Mn3CoRu5Bi3 (Imm2) by r²SCAN → magnetic moment 1.1 μB per atom
Mn4Fe2AlPb (I4/mmm) by mBEEF → magnetic moment 2.3 μB per atom
Ba$_3$FeBi$_2$O$_9$ (No. 164), sheared by +6.75% between the [11$\bar{2}$0] and [1$\bar{1}$00] axes by r2SCAN+rVV10 → magnetic moment 0.3 μB per atom
Co$_7$Cu (No. 225) by r2SCAN+rVV10 → magnetic moment 1.6 μB per atom
Gd3AlC (Pm-3m), -2.4% biaxial strain in the (001) plane by optB88-vdW+U+SOC → magnetic moment 4.2 μB per atom
Mg$_6$LaTi (No. 123) by TPSS (remark: not the ground state) → magnetic moment 0.1 μB per atom
MgNbCuNi (No. 216), lattice parameters set to MgNbIrNi values by rMS-RPBEl → magnetic moment 0.0 μB per atom
CrPd$_2$Ni$_3$P$_3$ (No. 38) by rVV10 → magnetic moment 0.2 μB per atom
MnCu$_8$ (No. 139) by HSEsol (remark: not the ground state) → magnetic moment 0.5 μB per atom
ScCo$_2$Ag (No. 123) by WC → magnetic moment 0.4 μB per atom
TiCoNiAl (No. 216) by r2SCAN+rVV10 → magnetic moment 0.5 μB per atom
CaCoAuGe$_2$ (No. 22) by optB86b-vdW → magnetic moment 0.3 μB per atom
paramontroseite vanadium dioxide (No. 62) by r2SCAN+SOC → magnetic moment 0.3 μB per atom
DyHBr$_2$ (No. 194) by r2SCANh → magnetic moment 1.2 μB per atom
triiron aluminide (No. 225) by r²SCAN → magnetic moment 1.9 μB per atom; vs measured: saturation moment per atom 1.3 μB
YCo$_2$Ni$_2$Sn (No. 65) by rVV10 → magnetic moment 0.3 μB per atom
Hf8CoRhZn2 (I4/mmm) by GAM → magnetic moment 0.1 μB per atom
LiFeO3 (R-3) by M05-2X → magnetic moment 0.0 μB per atom
FeC$_2$N$_2$Se$_2$ (No. 12) by r2SCAN+rVV10 (remark: not the ground state) → magnetic moment 0.6 μB per atom
Ba$_2$SrRuSe$_6$ (No. 148) by HSE06 → magnetic moment 0.4 μB per atom
TaAgCo$_4$ (No. 216), lattice parameters set to TaRhCo$_4$ values by optB86b-vdW → magnetic moment 0.5 μB per atom
TaPd$_2$Ni (No. 123), (001) biaxial strain, ε = -2.4% by WC → magnetic moment 0.0 μB per atom
HfCrSi$_2$C$_4$ (No. 156), lattice parameters set to HfTaSi$_2$C$_4$ values by HSE06 → magnetic moment 0.2 μB per atom
YVOSe2 (C2/m), at 5 GPa by r2SCAN+D3(BJ) → magnetic moment 0.4 μB per atom